## Ni3Al (Pm-3m), C trapped at a vacancy of Al
RPBE on rescaled r2SCAN geometries results
remark: not checked against measurements; run without spin, though r2SCAN would give the crystal moments
log10 of the vacancies per host atom needed to trap half of the C (100 °C): -3.4
log10 of the vacancies per host atom needed to trap half of the C (400 °C): -2.5
log10 of the vacancies per host atom needed to trap half of the C (800 °C): -2.2